cubic N8 Si5 Zr1 [F-43m, cubic] was studied in GFN1-xTB (tight binding), where its shear modulus (Hill average) equals 98.90 GPa, its Young's modulus (Hill average) equals 257.2 GPa, its elastic constant C11 equals 330.4 GPa, its elastic constant C12 equals 156.7 GPa and its elastic constant C44 equals 107.8 GPa. triclinic C4H24Cl2N8NiO8Te4 [P-1, triclinic] was studied in rVV10, where its shear modulus (Hill average) equals 10.37 GPa, its Young's modulus (Hill average) equals 25.88 GPa, its largest spin moment on one atom equals 0.745 μB and its Poisson's ratio (Hill average) equals 0.248. CoPd4Ni2Fe [P4mm] was studied in MACE-MPA-0 (machine-learned potential), where its shear modulus (Hill average) equals 77.66 GPa, its Young's modulus (Hill average) equals 203.2 GPa, its elastic constant C11 equals 286.2 GPa, its elastic constant C12 equals 84.11 GPa, its elastic constant C13 equals 151.2 GPa and its elastic constant C33 equals 248.0 GPa. Within MACE-MPA-0 (machine-learned potential), cubic Cl3 Cs1 Hg1 [Pm-3m, cubic] (at the lattice parameters of CsPbCl3) is found to have a shear modulus (Hill average) of 3.61 GPa, a Young's modulus (Hill average) of 9.62 GPa, an elastic constant C11 of 10.54 GPa, an elastic constant C12 of 9.18 GPa, a Poisson's ratio (Hill average) of 0.334 and a longitudinal speed of sound in a polycrystal of 1.940 km/s. rhombohedral lead(II) zirconate [R-3, rhombohedral] was studied in PET-OMat-S (machine-learned potential), where its shear modulus (Hill average) equals 19.75 GPa, its Young's modulus (Hill average) equals 50.14 GPa, its elastic constant C11 equals 145.3 GPa, its elastic constant C12 equals 57.34 GPa, its elastic constant C13 equals 17.81 GPa and its elastic constant C33 equals 17.58 GPa. cubic Ca6 N1 Zn2 [Fm-3m, cubic] was studied in PET-OMat-S (machine-learned potential), where its shear modulus (Hill average) equals 11.80 GPa, its Young's modulus (Hill average) equals 31.40 GPa, its elastic constant C11 equals 37.66 GPa, its elastic constant C12 equals 27.49 GPa, its elastic constant C44 equals 20.50 GPa and its Poisson's ratio (Hill average) equals 0.331. Within r2SCAN+D3(BJ), 1T-zirconium(IV) selenide is found to have a shear modulus (Hill average) of 24.06 GPa, a Young's modulus (Hill average) of 58.60 GPa, an elastic constant C11 of 118.5 GPa, an elastic constant C12 of 24.34 GPa and an elastic constant C13 of 8.91 GPa. Within WC, AuSb3O6 [P2/m] is found to have a shear modulus (Hill average) of 26.91 GPa, a Young's modulus (Hill average) of 73.36 GPa, a Poisson's ratio (Hill average) of 0.363, a longitudinal speed of sound in a polycrystal of 4.119 km/s and a transverse speed of sound in a polycrystal of 1.911 km/s. cubic cobalt phosphoselenide [P213, cubic] was studied in r²SCAN, where its shear modulus (Hill average) equals 121.9 GPa, its Young's modulus (Hill average) equals 285.6 GPa, its elastic constant C11 equals 350.9 GPa, its elastic constant C12 equals 41.45 GPa and its elastic constant C44 equals 103.9 GPa. Within MEAM (force field), monoclinic Al6 Ni1 Ti1 [C2/m, monoclinic] (ordered, space group C2/m, 83% unlike pairs) (remark: doubtful: it relaxed to a cell whose proportions differ from the given one's by over 8%) is found to have a shear modulus (Hill average) of 40.68 GPa, a Young's modulus (Hill average) of 109.5 GPa, a highest zone-centre vibration of the computed cell of 399.2 cm⁻¹, a Poisson's ratio (Hill average) of 0.346, a longitudinal speed of sound in a polycrystal of 6.887 km/s and a transverse speed of sound in a polycrystal of 3.339 km/s. Co2PtCu4 [Imm2] was studied in SevenNet-l3i5 (machine-learned potential), where its shear modulus (Hill average) equals 57.98 GPa, its Young's modulus (Hill average) equals 158.2 GPa, its Poisson's ratio (Hill average) equals 0.365, its longitudinal speed of sound in a polycrystal equals 4.962 km/s, its transverse speed of sound in a polycrystal equals 2.290 km/s and its elastic Debye temperature equals 333.9 K. orthorhombic As1 Nb5 [Cmmm, orthorhombic] was studied in PET-OMat-S (machine-learned potential), where its shear modulus (Hill average) equals 33.11 GPa, its Young's modulus (Hill average) equals 93.11 GPa, its Poisson's ratio (Hill average) equals 0.406, its longitudinal speed of sound in a polycrystal equals 4.988 km/s, its transverse speed of sound in a polycrystal equals 1.984 km/s and its elastic Debye temperature equals 256.6 K. rhombohedral Be1 Te7 Zn6 [R3, rhombohedral] was studied in PET-OMAD-S (machine-learned potential), where its shear modulus (Hill average) equals 25.27 GPa, its Young's modulus (Hill average) equals 64.87 GPa, its elastic constant C11 equals 89.37 GPa, its elastic constant C12 equals 32.98 GPa, its elastic constant C13 equals 27.46 GPa and its elastic constant C33 equals 95.02 GPa. tetragonal Ag6 In1 V1 [P4/mmm, tetragonal] was studied in MACE-MPA-0 (machine-learned potential) (remark: not the ground state), where its shear modulus (Hill average) equals 21.32 GPa, its Young's modulus (Hill average) equals 58.20 GPa, its elastic constant C11 equals 89.75 GPa, its elastic constant C12 equals 60.96 GPa, its elastic constant C13 equals 66.22 GPa and its elastic constant C33 equals 81.27 GPa. Within GAM, trigonal ordered In0.5Al0.5Sb0.25As0.75 [P3m1, trigonal] is found to have a shear modulus (Hill average) of 28.48 GPa, a Young's modulus (Hill average) of 70.50 GPa, an elastic constant C11 of 85.56 GPa, an elastic constant C12 of 28.85 GPa, an elastic constant C13 of 18.42 GPa and an elastic constant C33 of 100.9 GPa. Ir4Mg3Si [I4/mmm] was studied in PET-MAD-S 1.6 (machine-learned potential), where its shear modulus (Hill average) equals 103.2 GPa, its Young's modulus (Hill average) equals 258.7 GPa, its elastic constant C11 equals 327.7 GPa, its elastic constant C12 equals 110.3 GPa, its elastic constant C13 equals 106.2 GPa and its elastic constant C33 equals 275.9 GPa.